Simulation summary

Q: What does r2SCAN+rVV10 give for monolayer PbTe (SnS type) (structural relaxation initialized in a polar state) (remark: not checked against measurements; it has no polar well)?
A: The closest Pb–Te contact around 5-coordinate Pb is 3.00 Å and the max. Pb-Te distance (Pb CN = 5) is 3.27 Å.